DFT-r2SCAN gives Ti diffusion along the Σ3 (112)[1-10] symmetric tilt grain boundary in fcc Rh (remark: this method missed its lab check) an activation energy including any defect formation (along [1-10]) of 2.64 eV, an activation energy including any defect formation (along [11-1]) of 2.66 eV, an activation energy in the easiest direction minus the bulk's of -1.09 eV and an activation energy in the easiest direction minus the bulk's, plus the segregation energy of -1.18 eV.

RPBE gives Au diffusion in the Ir bulk (remark: the same calculation in r2SCAN missed its lab check) an activation energy including any defect formation of 3.72 eV.